Simulation summary

W3SnSe8 in P-6m2 / r²SCAN+D3(BJ) / mass per unit volume: 8.284 g cm⁻³ / nearest-neighbor distance averaged over all atoms: 2.583 angstrom / length of lattice vector a: 3.387 angstrom / c lattice constant: 26.27 angstrom / average Sn-site bond length (6 nearest neighbors): 2.684 angstrom
tetragonal FeCo₂InN (iron cobalt indium nitride) in P4/mmm / PBEsol+SOC / D(E) averaged from about 0.2 eV below to about 0.2 eV above E_F: 1.053 states/eV per atom / maximum local spin moment: 1.612 μB / largest absolute orbital contribution to an atom's magnetic moment: 0.062 μB
orthorhombic Ga₃AlPSb₃ in Pmm2 / PET-MAD-S 1.6 (machine-learned potential) / lowest zone-centre optic mode frequency (negative when imaginary): 56.18 cm-1
L21 MnCo₂Al, biaxially strained by +1.6% in the (110) plane, cell otherwise fixed / DFT (PBEsol) / nearest-neighbor distance averaged over all atoms: 2.448 angstrom / d_min(Al–first shell): 2.449 angstrom / maximum first-shell bond length around aluminum: 2.473 angstrom
orthorhombic Cs₃NbO₄ (cesium niobium oxide) in Imm2, ε_biax = -1.5% in the (001) plane / HSE06 hybrid DFT / volume: 26.4 Å³ per atom
6R-TaS₂ / r²SCAN+D3(BJ) / length of lattice vector a: 3.342 angstrom / c lattice constant: 35.71 angstrom / mass per unit volume: 7.070 g cm⁻³ / nearest-neighbor distance averaged over all atoms: 2.464 angstrom / d_min(Ta–first shell): 2.459 angstrom / maximum first-shell bond length around tantalum: 2.472 angstrom [experimental value: a = 3.335, c = 35.85 Å (hR6, hexagonal cell); TaS2 (hexagonal, P63/mmc): density = 6.86 g/cm³]
orthorhombic Cs₄Ca₂Cl₄IBr₃ in Amm2 / HSE06 hybrid DFT / length of lattice vector a: 7.718 angstrom / b: 7.720 angstrom / c lattice constant: 18.56 angstrom / mass per unit volume: 3.363 g cm⁻³ / nearest-neighbor distance averaged over all atoms: 3.080 angstrom / d_min(Cl–first shell): 2.726 angstrom
rhombohedral intermetallic PtNi in R3̄m / DFT (PBEsol) / volume: 13.0 Å³ per atom
trigonal LaTiNi₂Ge₂ (lanthanum titanium nickel germanide) in P3̄m1 / BEEF-vdW / volume: 17.7 Å³ per atom
rhombohedral intermetallic AgCu₇ in R3̄m / EAM (force field) / volume: 12.7 Å³ per atom
monoclinic C₇H₈N₄Te in P2₁, ε_biax = -2% in the (010) plane / HSE06+D3 / maximum first-shell bond length around carbon: 1.416 angstrom
hexagonal PuF₃ (plutonium fluoride) in P6₃/mmc / DFT (PBEsol) / length of lattice vector a: 4.070 angstrom / c lattice constant: 7.110 angstrom / mass per unit volume: 9.800 g cm⁻³ / nearest-neighbor distance averaged over all atoms: 2.342 angstrom [experimental value: a = 4.095, c = 7.254 Å (LaF3 type (tysonite)), density = 9.488 g/cm³]